{"formula": "gaseous Si2Cl6", "case": "name: hexachlorodisilane (HCDS)", "xc": "CCSD(T)//ωB97X-D3(BJ)", "ionisation energy (vertical) [eV]": 10.75, "first adiabatic ionization energy [eV]": 9.87}
{"formula": "gaseous SiHI", "case": "name: iodosilylene", "xc": "r2SCAN-D4//ωB97X-D3(BJ)", "remark": "this method's mean absolute error is over its lab check's limit", "ionisation energy (vertical) [eV]": 8.75}
{"formula": "gaseous TaCl2Br", "case": "name: bromodichlorotantalum", "xc": "r2SCAN-D4//ωB97X-D3(BJ)", "remark": "not checked against measurements; a ground state's spin is unsure", "ionisation energy (vertical) [eV]": 7.56, "first adiabatic ionization energy [eV]": 7.29, "vertical electron affinity (VEA) [eV]": 1.29, "AEA [eV]": 1.47}
{"formula": "gaseous Ir(CO)(NH3)", "case": "name: ammine(carbonyl)iridium", "xc": "B2GP-PLYP-D3(BJ)//ωB97X-D3(BJ)", "remark": "not checked against measurements", "ionisation energy (vertical) [eV]": 7.72, "first adiabatic ionization energy [eV]": 7.69}
{"formula": "gaseous Sn(iPr)(NMe2)", "case": "name: (dimethylamido)(isopropyl)tin", "xc": "PBE0-D3(BJ)//ωB97X-D3(BJ)", "remark": "not checked against measurements", "ionisation energy (vertical) [eV]": 7.46, "first adiabatic ionization energy [eV]": 7.07, "vertical electron affinity (VEA) [eV]": 0.35, "AEA [eV]": 0.60, "vertical detachment energy of the anion [eV]": 0.85}
{"formula": "gaseous Si2H5Cl", "case": "name: chlorodisilane", "xc": "PBE0-D3(BJ)//ωB97X-D3(BJ)", "ionisation energy (vertical) [eV]": 10.20, "first adiabatic ionization energy [eV]": 9.41}
{"formula": "gaseous GeH3Br", "case": "name: bromogermane", "xc": "B2GP-PLYP-D3(BJ)//ωB97X-D3(BJ)", "ionisation energy (vertical) [eV]": 10.51}
{"formula": "gaseous PH(NMe2)", "case": "name: (dimethylamido)hydridophosphorus", "xc": "PBE0-D3(BJ)//ωB97X-D3(BJ)", "remark": "not checked against measurements", "ionisation energy (vertical) [eV]": 6.92, "first adiabatic ionization energy [eV]": 6.81, "vertical electron affinity (VEA) [eV]": 0.05, "AEA [eV]": 0.62, "vertical detachment energy of the anion [eV]": 1.05}
{"formula": "gaseous N2H4", "case": "name: hydrazine", "xc": "r2SCAN-D4//ωB97X-D3(BJ)", "remark": "this method's mean absolute error is over its lab check's limit", "ionisation energy (vertical) [eV]": 9.84}
{"formula": "gaseous GaH3(OMe2)", "case": "name: (dimethyl ether)trihydridogallium", "xc": "B2GP-PLYP-D3(BJ)//ωB97X-D3(BJ)", "remark": "not checked against measurements", "ionisation energy (vertical) [eV]": 9.98, "first adiabatic ionization energy [eV]": 8.82}
{"formula": "gaseous Zn(GeH3)Cl", "case": "name: chloro(germyl)zinc", "xc": "PBE0-D3(BJ)//ωB97X-D3(BJ)", "remark": "not checked against measurements", "ionisation energy (vertical) [eV]": 10.28, "first adiabatic ionization energy [eV]": 9.64, "AEA [eV]": 0.74, "vertical detachment energy of the anion [eV]": 1.71}
{"formula": "gaseous SiBr2", "case": "name: dibromosilylene", "xc": "PBE0-D3(BJ)//ωB97X-D3(BJ)", "ionisation energy (vertical) [eV]": 9.51, "first adiabatic ionization energy [eV]": 9.10}
{"formula": "gaseous GaMe2(OMe)", "case": "name: methoxodimethylgallium", "xc": "PBE0-D3(BJ)//ωB97X-D3(BJ)", "remark": "not checked against measurements", "ionisation energy (vertical) [eV]": 9.40, "first adiabatic ionization energy [eV]": 8.64}
{"formula": "gaseous CHI", "case": "name: iodomethylene", "xc": "PBE0-D3(BJ)//ωB97X-D3(BJ)", "remark": "a ground state's spin is unsure", "ionisation energy (vertical) [eV]": 8.95, "first adiabatic ionization energy [eV]": 8.47}
{"formula": "gaseous SnBr3I", "case": "name: tribromoiodotin", "xc": "ωB97M-V//ωB97X-D3(BJ)", "remark": "not checked against measurements", "ionisation energy (vertical) [eV]": 10.11, "first adiabatic ionization energy [eV]": 9.76, "AEA [eV]": 2.65}
{"formula": "gaseous GeCl2(NHMe2)", "case": "name: dichloro(dimethylamine)germanium", "xc": "B2GP-PLYP-D3(BJ)//ωB97X-D3(BJ)", "remark": "not checked against measurements", "ionisation energy (vertical) [eV]": 8.94, "first adiabatic ionization energy [eV]": 8.28, "adiabatic electron affinity (optimised anion fragmented but still loosely held together) [eV]": 0.66, "vertical photodetachment energy of the anion (loosely associated fragments) [eV]": 2.75}
{"formula": "gaseous ZnCl(Me-amd)", "case": "name: chloro(N,N'-dimethylacetamidinato)zinc", "xc": "PBE0-D3(BJ)//ωB97X-D3(BJ)", "remark": "not checked against measurements", "ionisation energy (vertical) [eV]": 7.91, "first adiabatic ionization energy [eV]": 7.69, "AEA [eV]": 0.14, "vertical detachment energy of the anion [eV]": 1.31}
{"formula": "gaseous SbCl4", "case": "name: antimony tetrachloride", "xc": "ωB97M-V//ωB97X-D3(BJ)", "remark": "not checked against measurements", "ionisation energy (vertical) [eV]": 9.41, "first adiabatic ionization energy [eV]": 8.18, "vertical electron affinity (VEA) [eV]": 3.54, "AEA [eV]": 4.48, "vertical detachment energy of the anion [eV]": 5.03}
{"formula": "gaseous TiF(NMe2)", "case": "name: (dimethylamido)fluorotitanium", "xc": "CCSD(T)//ωB97X-D3(BJ)", "remark": "not checked against measurements", "ionisation energy (vertical) [eV]": 6.67, "first adiabatic ionization energy [eV]": 6.53}
{"formula": "gaseous Re(NMe2)", "case": "name: (dimethylamido)rhenium", "xc": "r2SCAN-D4//ωB97X-D3(BJ)", "remark": "not checked against measurements", "ionisation energy (vertical) [eV]": 6.46, "vertical electron affinity (VEA) [eV]": 0.50, "AEA [eV]": 0.67}
{"formula": "gaseous Sn(OtBu)2", "case": "name: bis(tert-butoxo)tin", "xc": "PBE0-D3(BJ)//ωB97X-D3(BJ)", "remark": "not checked against measurements", "ionisation energy (vertical) [eV]": 8.52, "first adiabatic ionization energy [eV]": 8.26, "vertical electron affinity (VEA) [eV]": 0.42, "AEA [eV]": 0.73, "vertical detachment energy of the anion [eV]": 1.00}
{"formula": "gaseous AlCl(OtBu)", "case": "name: (tert-butoxo)chloroaluminium", "xc": "B2GP-PLYP-D3(BJ)//ωB97X-D3(BJ)", "remark": "not checked against measurements", "ionisation energy (vertical) [eV]": 8.29, "ionization energy (adiabatic, cation rearranged) [eV]": 7.00, "vertical electron affinity (VEA) [eV]": 1.30, "AEA [eV]": 1.83, "vertical detachment energy of the anion [eV]": 2.37}
{"formula": "gaseous RuO2I", "case": "name: iododioxoruthenium", "xc": "B2GP-PLYP-D3(BJ)//ωB97X-D3(BJ)", "remark": "not checked against measurements", "ionisation energy (vertical) [eV]": 9.60, "AEA [eV]": 3.19}
{"formula": "gaseous GeH2(vinyl)", "case": "name: dihydrido(vinyl)germanium", "xc": "B2GP-PLYP-D3(BJ)//ωB97X-D3(BJ)", "remark": "not checked against measurements", "ionisation energy (vertical) [eV]": 7.78, "first adiabatic ionization energy [eV]": 7.05, "vertical electron affinity (VEA) [eV]": 0.92, "AEA [eV]": 1.51, "vertical detachment energy of the anion [eV]": 2.05}
{"formula": "gaseous BBrI2", "case": "name: bromodiiodoborane", "xc": "B2GP-PLYP-D3(BJ)//ωB97X-D3(BJ)", "ionisation energy (vertical) [eV]": 9.34}
{"formula": "gaseous YCl3(C2H4)", "case": "name: trichloro(ethylene)yttrium", "xc": "ωB97M-V//ωB97X-D3(BJ)", "remark": "not checked against measurements", "ionisation energy (vertical) [eV]": 11.15, "vertical electron affinity (VEA) [eV]": 0.85, "AEA [eV]": 1.82, "vertical detachment energy of the anion [eV]": 2.74}
{"formula": "gaseous SnMe3(GeH3)", "case": "name: (germyl)trimethyltin", "xc": "ωB97M-V//ωB97X-D3(BJ)", "remark": "not checked against measurements", "ionisation energy (vertical) [eV]": 9.13, "first adiabatic ionization energy [eV]": 8.24}
{"formula": "gaseous Hf(NMe2)2(OiPr)", "case": "name: bis(dimethylamido)(isopropoxo)hafnium", "xc": "PBE0-D3(BJ)//ωB97X-D3(BJ)", "remark": "not checked against measurements", "ionisation energy (vertical) [eV]": 5.65, "first adiabatic ionization energy [eV]": 5.39, "vertical electron affinity (VEA) [eV]": 0.07, "AEA [eV]": 0.11, "vertical detachment energy of the anion [eV]": 0.31}
{"formula": "gaseous RhF6", "case": "name: rhodium hexafluoride", "xc": "PBE0-D3(BJ)//ωB97X-D3(BJ)", "remark": "not checked against measurements", "ionisation energy (vertical) [eV]": 14.20, "IE_ad (cation made up of loosely associated fragments) [eV]": 13.95, "vertical electron affinity (VEA) [eV]": 6.18, "AEA [eV]": 6.40, "vertical detachment energy of the anion [eV]": 6.59}
{"formula": "gaseous RhCp(chd)", "case": "name: (1,3-cyclohexadiene)(cyclopentadienyl)rhodium", "xc": "ωB97M-V//ωB97X-D3(BJ)", "remark": "not checked against measurements", "ionisation energy (vertical) [eV]": 7.20, "first adiabatic ionization energy [eV]": 6.63}
{"formula": "gaseous tBuOH", "case": "name: tert-butanol", "xc": "ωB97M-V//ωB97X-D3(BJ)", "ionisation energy (vertical) [eV]": 10.18, "first adiabatic ionization energy [eV]": 9.60}
{"formula": "gaseous SnH3(vinyl)", "case": "name: trihydrido(vinyl)tin", "xc": "CCSD(T)//ωB97X-D3(BJ)", "remark": "not checked against measurements", "ionisation energy (vertical) [eV]": 10.31, "ionization energy (adiabatic, cation rearranged) [eV]": 7.84}